Calculated properties

According to r2SCAN+rVV10, TiI4 adsorbed on bare monoclinic HfO2(-111) (coverage 0.76 per nm², intact) (remark: at best metastable, as a reacted form is lower in r2SCAN+rVV10) has a net charge of the adsorbed species by Bader partitioning of -0.16 e and a vacuum energy level shift on adsorption of 0.34 eV.
At the rev-vdW-DF2 level, F atom adsorbed on Rh(111) at a F precoverage of 9.9 nm⁻² (1.01 nm² cell) shows a net charge of the adsorbed species by Bader analysis of -0.51 e, a work function shift upon adsorption of 0.11 eV and a highest harmonic wavenumber of the adsorbate of 523 1/cm.
According to r2SCAN+rVV10, SiMe4 adsorbed on bare bixbyite Y2O3(111) (coverage 0.52 per nm², intact) has a net charge of the adsorbed species by Bader partitioning of -0.04 e and a vacuum energy level shift on adsorption of -0.29 eV.
At the rev-vdW-DF2 level, atomic H coadsorbed with 3.0 preadsorbed O atoms per nm² on Ru(10-15) (1.35 nm² cell) shows a net charge of the adsorbed species by Bader analysis of -0.23 e, a work function shift upon adsorption of 0.07 eV and a highest harmonic wavenumber of the adsorbate of 1382 1/cm.
According to rev-vdW-DF2, SiH2I adsorbed on a silicon-terminated Mo3Si(110) slab precovered with 17.0 oxygen atoms per nm² (1.35 nm² cell) (remark: the surface itself rearranges; the layer rearranges into a lower form than its reference; the layer has a lower arrangement that the search missed; the search may have missed a lower arrangement of the layer; may include a further rebuilding of the surface) has a net charge of the adsorbed species by Bader analysis of 0.24 e, a work function shift upon adsorption of -0.23 eV and a highest harmonic wavenumber of the adsorbate of 2172 1/cm.
According to rev-vdW-DF2, CH3 adsorbed on Al/Ir-terminated IrAl(110) precovered with 3.9 Al per nm² (1.02 nm² cell) has a net charge of the adsorbed species by Bader analysis of -0.72 e, a work function shift upon adsorption of 0.00 eV and a highest harmonic wavenumber of the adsorbate of 3014 1/cm.
At the r2SCAN+rVV10 level, GaEt3 adsorbed on θ-TaN(0001), with a full layer of NH in the places of the next N (coverage 1.12 per nm², intact) (remark: an idealized termination) shows a net charge of the adsorbed species by Bader partitioning of -0.02 e and a Δφ upon adsorption of 0.12 eV.
At the r2SCAN+rVV10 level, aniline adsorbed on α-quartz SiO2(0001) with 9.7 F per nm² (coverage 0.70 per nm², intact) shows a net charge of the adsorbed species by Bader partitioning of 0.09 e and a vacuum energy level shift on adsorption of -0.88 eV.